DFT results

quartz (silica) [P3_221, no. 154], C–H defect pair (C_Si–H_i), charge state +1 | r2SCAN (remark: such values missed their lab check) | initial-state O 1s binding-energy shift from the perfect crystal (one atom 3.7 Å from the defect's centre, the higher in value of 2 sorts there): 1.11 eV | initial-state O 1s binding-energy shift from the perfect crystal (one atom 3.8 Å from the defect's centre): 0.74 eV | initial-state Si 2p binding-energy shift from the perfect crystal (one atom 4.0 Å from the defect's centre): 0.70 eV | initial-state O 1s binding-energy shift from the perfect crystal (one atom 4.3 Å from the defect's centre): 0.84 eV
monoclinic HfO2 [P21/c], interstitial C, charge +4 | r2SCAN (remark: such values missed their lab check) | initial-state O 1s binding-energy shift from the perfect crystal (one atom 4.2 Å from the defect's centre): 1.08 eV
HfZrO4 (HZO) [Pc, no. 7], O self-interstitial (O_i), defect with net charge -2 in the polar orthorhombic polymorph, (001) planes occupied alternately by hafnium and zirconium | r2SCAN (remark: such values missed their lab check) | initial-state O 1s binding-energy shift from the perfect crystal (one atom 2.7 Å from the defect's centre): -0.13 eV | initial-state O 1s binding-energy shift from the perfect crystal (one atom 2.8 Å from the defect's centre, the lower in value of 2 sorts there): -0.27 eV | initial-state O 1s binding-energy shift from the perfect crystal (one atom 2.8 Å from the defect's centre, the higher in value of 2 sorts there): -0.10 eV | initial-state O 1s binding-energy shift from the perfect crystal (one atom 3.3 Å from the defect's centre): -0.24 eV | initial-state O 1s binding-energy shift from the perfect crystal (one atom 4.0 Å from the defect's centre): -0.61 eV | initial-state O 1s binding-energy shift from the perfect crystal (one atom 4.2 Å from the defect's centre): -0.42 eV
InGaZnO4 (IGZO) [P2/m, no. 10], Ga-on-In antisite (Ga_In), ordered Ga/Zn rows, defect charge 0, site: In, nearest neighbors: 6 × O at 2.17–2.23 Å | r2SCAN (remark: such values missed their lab check) | initial-state O 1s binding-energy shift from the perfect crystal (mean over 4 atoms 2.0 Å from the defect's centre): 0.02 eV | initial-state O 1s binding-energy shift from the perfect crystal (mean over 2 atoms 2.1 Å from the defect's centre): -0.03 eV | initial-state O 1s binding-energy shift from the perfect crystal (mean over 2 atoms 3.4 Å from the defect's centre): 0.01 eV | initial-state O 1s binding-energy shift from the perfect crystal (one atom 4.0 Å from the defect's centre): 0.04 eV